{"compound": "NiAg2Cu4", "space_group": "I4mm", "method": "optB88-vdW", "density of states within about 0.2 eV of the Fermi level [states/eV per atom]": 0.343}
{"compound": "Ag₂MnSn₂F₁₄", "space_group": "C2/m", "method": "PBE+U", "volume [Å³ per atom]": 15.2}